Computed values

SevenNet-l3i5 (machine-learned potential) gives La3BaTeS3 (space group Imma) a S-wave velocity of the polycrystalline material of 2.171 km s⁻¹ and a Debye temperature derived from elastic moduli of 234.6 K.